DFT results

Ca2CrNbO6 (P21/m) by PBE+U => E_form -3.10 eV/atom